Computed values

r2SCAN meta-GGA predicts that tetragonal AlCr<sub>2</sub>Si<sub>3</sub> in P4mm, No. 99 (remark: the magnetic order is undecided) has a net spin moment of 0.17 Bohr magnetons per atom.
r2SCAN meta-GGA predicts that cubic Os<sub>3</sub>ReTi<sub>4</sub> in Im-3m, No. 229 has a net spin moment of 0.00 Bohr magnetons per atom.
r2SCAN meta-GGA predicts that Ga3S4 in Fd-3m has a net spin moment of 0.00 Bohr magnetons per atom.
r²SCAN+rVV10 predicts that Cs2Si2Te5 in P213 has a net spin moment of 0.00 Bohr magnetons per atom.
HSE06 hybrid DFT gives Sn3WO6 in C2/c a net spin moment of 0.00 Bohr magnetons per atom.
r²SCAN+rVV10 predicts that orthorhombic PbCdK<sub>2</sub> in Cmcm, No. 63 has a net spin moment of 0.00 Bohr magnetons per atom.
r2SCAN meta-GGA predicts that orthorhombic Ga<sub>2</sub>InN<sub>3</sub> in Cmc2<sub>1</sub>, No. 36 has a net spin moment of 0.00 Bohr magnetons per atom.
r2SCAN meta-GGA gives Cu6ZnAl in Fm-3m a net spin moment of 0.00 Bohr magnetons per atom.
HSE06 hybrid DFT gives rhombohedral Sc<sub>6</sub>SeO<sub>12</sub> in R-3, No. 148 a net spin moment of 0.00 Bohr magnetons per atom.
r2SCAN meta-GGA gives rhombohedral Re<sub>6</sub>Cu<sub>3</sub>NaTe<sub>3</sub>S<sub>8</sub> in R-3c, No. 167 a net spin moment of 0.00 Bohr magnetons per atom.
r²SCAN+U gives tetragonal RhMn<sub>2</sub>O<sub>6</sub> in P4<sub>2</sub>/mnm, No. 136 a net spin moment of 0.00 Bohr magnetons per atom.
r²SCANh predicts that orthorhombic Ti<sub>9</sub>SiO<sub>20</sub> in Cmmm, No. 65 has a net spin moment of 0.00 Bohr magnetons per atom.
r2SCAN meta-GGA predicts that orthorhombic NiHfSi in Pnma, No. 62 has a net spin moment of 0.00 Bohr magnetons per atom.
r2SCAN meta-GGA gives cubic BeNa<sub>3</sub>F<sub>5</sub> in P-43m, No. 215 a net spin moment of 0.00 Bohr magnetons per atom.
HSEsol gives Na2PdC4 in C2/m a net spin moment of 0.00 Bohr magnetons per atom.
r2SCAN meta-GGA predicts that AlB2-type NbB<sub>2</sub> in P6/mmm, No. 191 has a net spin moment of 0.00 Bohr magnetons per atom.